Task: estimate the evGW0@PBEsol result for CuBSeS (P-4) (2 + 2 superlattice).
Answer: optical absorption threshold at 10 per micron 3.307 eV, reflectance (589 nm) 25.61 %, real part of the complex refractive index at 589 nm 3.049, k (589 nm) 0.000, real part of the complex refractive index at 193 nm 2.489 and k (193 nm) 1.091

Task: estimate the r2SCAN+rVV10 result for Ga2SSe2 (#109).
Answer: optical absorption threshold at 10 per micron 3.432 eV, reflectance (589 nm) 19.87 %, real part of the complex refractive index at 589 nm 2.609, k (589 nm) 0.004, real part of the complex refractive index at 193 nm 2.188 and k (193 nm) 1.975

Task: estimate the HSE12s result for Rb2Pb2AsBi (#156).
Answer: optical absorption threshold at 10 per micron 1.167 eV, reflectance (589 nm) 37.22 %, real part of the complex refractive index at 589 nm 3.545, k (589 nm) 1.389, real part of the complex refractive index at 193 nm 0.598 and k (193 nm) 1.307

Task: estimate the r²SCAN result for Ga2S2Te (#109).
Answer: optical absorption threshold at 10 per micron 2.902 eV, reflectance (589 nm) 22.39 %, real part of the complex refractive index at 589 nm 2.796, k (589 nm) 0.000, real part of the complex refractive index at 193 nm 2.030 and k (193 nm) 1.889

Task: estimate the GW (G₀W₀@HSE06) result for Al2SeSCl2 (Pm).
Answer: optical absorption threshold at 10 per micron 6.499 eV, reflectance (589 nm) 9.824 %, real part of the complex refractive index at 589 nm 1.913, k (589 nm) 0.000, real part of the complex refractive index at 193 nm 2.564 and k (193 nm) 0.121

Task: estimate the LAK result for Mg2C3 (#12).
Answer: optical absorption threshold at 10 per micron 3.198 eV, reflectance (589 nm) 23.69 %, real part of the complex refractive index at 589 nm 2.897, k (589 nm) 0.000, real part of the complex refractive index at 193 nm 1.343 and k (193 nm) 1.219

Q: What does GGA-PBEsol give for Sr2MgZnP2F2 (#11) (2/2 superlattice)?
A: The optical absorption threshold at 10 per micron is 2.729 eV, the reflectance (589 nm) is 27.16 %, the real part of the complex refractive index at 589 nm is 3.176, the k (589 nm) is 0.032, the real part of the complex refractive index at 193 nm is 0.814 and the k (193 nm) is 1.878.

Task: estimate the QSGW result for La2Se3 (#11).
Answer: optical absorption threshold at 10 per micron 3.191 eV, reflectance (589 nm) 24.74 %, real part of the complex refractive index at 589 nm 2.979, k (589 nm) 0.024, real part of the complex refractive index at 193 nm 2.435 and k (193 nm) 2.211